Relaxed structures from a DFT study of these cases:
- the reaction Mg(OH)* + Cl* + H2O(g) → Mg(OH)2* + HCl(g) at a top Mg atom (originally bonded to 5 Cl) on MgCl2(10-14)
- the reaction Mg(OH)2* → Mg vacancy + Mg(OH)2(g) at a top Mg atom (originally bonded to 5 Cl) on MgCl2(10-14)
- the reaction Mg* + 2 Cl* → Mg vacancy + MgCl2(g) at a top Mg atom (originally bonded to 5 Cl) on MgCl2(10-14)
- the reaction Mg* + 2 Cl* + 2 H2O(g) → Mg vacancy + Mg(OH)2(g) + 2 HCl(g) at a top Mg atom (originally bonded to 5 Cl) on MgCl2(10-14)
- the etch reaction MgCl2(s) + 2 H2O(g) → Mg(OH)2(g) + 2 HCl(g) of bulk MgCl2 (R-3m)
- a top Mg atom (originally bonded to 5 Cl) carrying 1 OH (the surface has 1 Cl fewer) on MgCl2(10-14)
- a top Mg atom (originally bonded to 5 Cl) carrying 2 OH (the surface has 2 Cl fewer) on MgCl2(10-14)

They can include metastable forms and reference structures, such as a clean host or a free molecule. Learned potentials proposed many of the starting structures, and made any amorphous part.

A slab (46 Cl, 2 H, 24 Mg and 2 O atoms), relaxed in r2SCAN+rVV10 with the first 18 atoms held:
74
Lattice="13.0282 0 0 -5.1109 11.9838 0 0 0 27.5" pbc="T T F"
Cl 9.892 1.832 6.002
Cl 6.869 3.83 6.003
Cl 3.846 5.826 6.003
Cl 0.823 7.823 6.002
Cl -2.2 9.82 6
Cl 7.805 11.818 6
Cl 5.068 1.102 6.438
Cl 2.045 3.099 6.439
Cl -0.978 5.096 6.438
Cl 9.027 7.093 6.437
Cl 6.004 9.091 6.437
Cl 2.981 11.088 6.437
Mg 7.574 1.609 6.532
Mg 4.551 3.606 6.533
Mg 1.528 5.603 6.533
Mg -1.496 7.6 6.531
Mg 8.51 9.597 6.531
Mg 5.486 11.595 6.531
Mg 4.938 0.934 8.923
Mg 1.908 2.931 8.926
Cl 9.509 4.458 8.945
Mg -1.089 4.943 8.925
Cl 6.474 6.492 8.933
Mg 8.928 6.89 8.922
Mg 5.909 8.912 8.919
Mg 2.847 10.886 8.903
Cl 2.488 0.511 8.959
Cl 7.444 1.37 8.966
Cl -0.558 2.518 8.959
Cl 4.393 3.379 8.954
Cl 1.382 5.387 8.955
Cl -1.641 7.387 8.952
Cl 3.454 8.489 8.969
Cl 8.369 9.365 8.956
Cl 0.402 10.494 8.967
Cl 5.325 11.389 8.969
H 9.883 1.646 10.933
Cl 6.95 3.906 11.315
Cl 12.955 0.009 11.409
Cl 4.873 0.836 11.431
Cl 1.811 2.849 11.42
Cl -1.155 4.888 11.438
Cl 3.967 5.948 11.444
Mg 6.448 6.369 11.439
Cl 8.887 6.744 11.415
Cl 0.93 7.958 11.443
Cl 5.861 8.809 11.418
Cl -2.139 9.96 11.44
Cl 2.805 10.83 11.421
Mg 2.406 0.447 11.475
Mg -0.726 2.449 11.474
Mg 9.452 4.218 11.478
Mg 3.413 8.401 11.496
Mg 0.339 10.404 11.493
O 10.227 2.278 11.576
Mg 9.812 1.919 13.546
O 9.129 3.943 13.489
Mg 7.022 3.751 13.735
Mg 7.695 11.775 13.822
Cl 2.292 0.267 13.949
Mg 3.861 5.708 13.862
Cl 6.439 6.226 13.913
Mg 0.774 7.7 13.856
Mg -2.301 9.726 13.852
Cl -0.742 2.339 13.962
H 9.589 4.613 14.007
Cl 3.306 8.218 13.969
Cl 0.218 10.2 13.979
Cl 5.351 11.597 14.064
Cl 7.563 1.498 14.226
Cl -1.582 7.472 14.342
Cl 4.658 3.533 14.355
Cl 1.521 5.496 14.393
Cl 8.407 9.548 14.395

A slab (46 Cl, 2 H, 24 Mg and 2 O atoms), relaxed in r2SCAN+rVV10 with the first 18 atoms held:
74
Lattice="13.0282 0 0 -5.1109 11.9838 0 0 0 27.5" pbc="T T F"
Cl 9.892 1.832 6.002
Cl 6.869 3.83 6.003
Cl 3.846 5.826 6.003
Cl 0.823 7.823 6.002
Cl -2.2 9.82 6
Cl 7.805 11.818 6
Cl 5.068 1.102 6.438
Cl 2.045 3.099 6.439
Cl -0.978 5.096 6.438
Cl 9.027 7.093 6.437
Cl 6.004 9.091 6.437
Cl 2.981 11.088 6.437
Mg 7.574 1.609 6.532
Mg 4.551 3.606 6.533
Mg 1.528 5.603 6.533
Mg -1.496 7.6 6.531
Mg 8.51 9.597 6.531
Mg 5.486 11.595 6.531
Mg 4.938 0.937 8.919
Mg 1.905 2.926 8.932
Mg -1.071 4.951 8.926
Mg 8.924 6.908 8.926
Cl -1.637 7.395 8.949
Mg 5.903 8.906 8.922
Mg 2.849 10.889 8.9
Cl 2.488 0.508 8.962
Cl 7.445 1.373 8.968
Cl -0.564 2.52 8.981
Cl 4.396 3.375 8.958
Cl 9.526 4.479 8.968
Cl 1.395 5.384 8.951
Cl 6.475 6.49 8.95
Cl 3.446 8.489 8.969
Cl 8.362 9.375 8.954
Cl 0.401 10.495 8.953
Cl 5.321 11.385 8.968
H 9.822 1.787 10.956
Cl 4.873 0.829 11.427
Cl 1.811 2.832 11.43
Cl 7.03 3.93 11.351
Cl -1.092 4.913 11.433
Cl 3.949 5.925 11.415
Cl 8.879 6.803 11.418
Cl 0.917 7.951 11.436
Cl 5.841 8.8 11.426
Cl -2.144 9.951 11.435
Cl 2.794 10.827 11.417
Cl 7.821 11.979 11.396
Mg 2.388 0.431 11.478
Mg -0.733 2.454 11.514
Mg 9.526 4.33 11.495
Mg 6.44 6.364 11.477
Mg 3.398 8.38 11.495
Mg 0.324 10.384 11.465
O 10.211 2.356 11.633
Mg 9.73 1.806 13.561
Mg 6.92 3.551 13.754
Mg 3.842 5.613 13.827
Mg 7.634 11.728 13.804
Cl 2.28 0.235 13.946
H 7.304 0.995 13.903
O 7.798 1.818 13.865
Cl 6.29 6.152 13.936
Mg 0.795 7.696 13.859
Mg -2.31 9.737 13.855
Cl 0.253 10.255 13.943
Cl -0.74 2.213 13.98
Cl 9.335 4.286 13.962
Cl 3.277 8.196 13.958
Cl 5.257 11.519 14.065
Cl 4.59 3.363 14.304
Cl 1.515 5.458 14.364
Cl -1.532 7.54 14.405
Cl 8.379 9.519 14.359

A slab (46 Cl, 2 H, 24 Mg and 2 O atoms), relaxed in r2SCAN+rVV10 with the first 18 atoms held:
74
Lattice="13.0282 0 0 -5.1109 11.9838 0 0 0 27.5" pbc="T T F"
Cl 9.892 1.832 6.002
Cl 6.869 3.83 6.003
Cl 3.846 5.826 6.003
Cl 0.823 7.823 6.002
Cl -2.2 9.82 6
Cl 7.805 11.818 6
Cl 5.068 1.102 6.438
Cl 2.045 3.099 6.439
Cl -0.978 5.096 6.438
Cl 9.027 7.093 6.437
Cl 6.004 9.091 6.437
Cl 2.981 11.088 6.437
Mg 7.574 1.609 6.532
Mg 4.551 3.606 6.533
Mg 1.528 5.603 6.533
Mg -1.496 7.6 6.531
Mg 8.51 9.597 6.531
Mg 5.486 11.595 6.531
Mg 4.955 0.932 8.924
Mg 1.936 2.938 8.922
Mg -1.093 4.937 8.918
Mg 8.925 6.925 8.917
Mg 5.898 8.927 8.92
Mg 2.869 10.917 8.923
Cl 2.504 0.511 8.993
Cl 7.423 1.379 8.959
Cl -0.509 2.517 8.964
Cl 4.404 3.383 8.959
Cl 9.493 4.512 8.952
Cl 1.385 5.39 8.959
Cl 6.47 6.513 8.963
Cl -1.633 7.392 8.955
Cl 3.443 8.498 8.992
Cl 8.37 9.383 8.958
Cl 0.413 10.489 8.982
Cl 5.34 11.372 8.957
Cl 9.987 1.937 11.376
Cl 1.867 2.852 11.441
Cl 6.93 3.956 11.375
Cl -1.169 4.852 11.433
Cl 8.876 6.823 11.432
Cl 5.846 8.83 11.44
Mg 2.432 0.436 11.513
Cl 4.895 0.826 11.456
Mg -0.598 2.437 11.477
Mg 9.394 4.364 11.487
Cl 3.96 5.95 11.477
Mg 6.431 6.4 11.477
Cl 0.918 7.938 11.473
Mg 3.402 8.402 11.512
Cl -2.131 9.953 11.474
Mg 0.345 10.385 11.493
Cl 2.796 10.82 11.455
Cl 7.875 11.972 11.478
O 9.196 4.065 13.491
Mg 9.717 2.014 13.808
Mg 7.105 3.741 13.807
Mg 3.902 5.678 13.894
Mg 0.797 7.69 13.885
Mg -2.314 9.747 13.885
Mg 7.647 11.815 13.895
Cl 2.304 0.274 13.994
Cl -0.735 2.371 13.959
H 9.655 4.759 13.976
Cl 6.425 6.247 13.958
Cl 3.303 8.218 13.993
Cl 0.232 10.213 14
O 7.851 2.03 14.324
Cl 4.726 3.492 14.394
Cl 1.556 5.483 14.431
Cl -1.568 7.494 14.382
Cl 8.386 9.581 14.433
Cl 5.312 11.713 14.395
H 7.339 1.256 14.559

A slab (46 Cl, 2 H, 24 Mg and 2 O atoms), relaxed in r2SCAN+rVV10 with the first 18 atoms held:
74
Lattice="13.0282 0 0 -5.1109 11.9838 0 0 0 27.5" pbc="T T F"
Cl 9.892 1.832 6.002
Cl 6.869 3.83 6.003
Cl 3.846 5.826 6.003
Cl 0.823 7.823 6.002
Cl -2.2 9.82 6
Cl 7.805 11.818 6
Cl 5.068 1.102 6.438
Cl 2.045 3.099 6.439
Cl -0.978 5.096 6.438
Cl 9.027 7.093 6.437
Cl 6.004 9.091 6.437
Cl 2.981 11.088 6.437
Mg 7.574 1.609 6.532
Mg 4.551 3.606 6.533
Mg 1.528 5.603 6.533
Mg -1.496 7.6 6.531
Mg 8.51 9.597 6.531
Mg 5.486 11.595 6.531
Mg 4.959 0.94 8.922
Mg 1.925 2.94 8.917
Mg -1.092 4.924 8.92
Mg 8.928 6.921 8.917
Mg 5.898 8.927 8.921
Mg 2.868 10.918 8.926
Cl 2.51 0.52 8.973
Cl 7.427 1.384 8.957
Cl -0.521 2.509 8.955
Cl 4.401 3.391 8.959
Cl 9.491 4.501 8.954
Cl 1.38 5.391 8.96
Cl 6.473 6.51 8.972
Cl -1.632 7.381 8.959
Cl 3.442 8.497 8.989
Cl 8.372 9.376 8.957
Cl 0.416 10.496 8.99
Cl 5.339 11.371 8.956
Cl 4.901 0.851 11.444
Cl 9.94 1.902 11.39
Cl 1.841 2.864 11.43
Cl 6.938 3.962 11.422
Cl -1.168 4.81 11.448
Cl 8.891 6.813 11.43
Cl 5.838 8.839 11.442
Cl 7.899 11.932 11.427
Mg 2.439 0.457 11.482
Mg -0.632 2.365 11.478
Mg 9.401 4.342 11.48
Cl 3.968 5.959 11.48
Mg 6.443 6.421 11.48
Cl 0.908 7.951 11.466
Mg 3.392 8.404 11.507
Cl -2.124 9.984 11.48
Mg 0.351 10.415 11.508
Cl 2.802 10.818 11.463
O -0.832 2.15 13.502
O 9.279 4.072 13.507
Mg 10.059 2.083 13.819
Mg 7.129 3.858 13.847
Mg 12.845 0.089 13.853
H -0.307 2.832 13.939
H 9.698 4.826 13.942
Mg 3.867 5.717 13.891
Mg 0.742 7.701 13.868
Mg -2.31 9.794 13.89
Cl 2.328 0.433 13.961
Cl 6.464 6.307 13.959
Cl 3.265 8.195 14.01
Cl 0.207 10.214 14.01
Cl 4.725 3.585 14.423
Cl 1.482 5.456 14.362
Cl -1.615 7.499 14.362
Cl 8.421 9.75 14.42
Cl 7.802 1.764 14.668
Cl 5.557 11.888 14.713

A molecule (2 H, 1 Mg and 2 O atoms), relaxed in r2SCAN+rVV10:
5
pbc="F F F"
Mg 0.003 0.005 0.003
O -1.497 0.921 -0.171
H -2.129 1.473 -0.612
O 1.508 -0.9 0.183
H 2.115 -1.499 0.597
